Computed values

r2SCAN+U+rVV10 run on Zn2Mo3O8 [P63mc] finished: density = 6.40 g/cm³, energy above competing phases = 87 meV/atom
r2SCAN run on TaZrN [P4/nmm, no. 129] finished: shear modulus = 103 GPa, Young's modulus = 269 GPa